BaLa$_{2}$NiO$_{5}$ in No. 127 by DFT-PBE → density 6.74 g/cm^3, decomposition energy ΔE$_{d}$ (compound minus competing phases) 10 meV/atom, E$_{coh}$ per atom 6.11 eV atom⁻¹
NaAlSBr2 in Ima2 by DFT-r2SCAN → density 2.87 g/cm^3, E$_{coh}$ per atom 3.49 eV atom⁻¹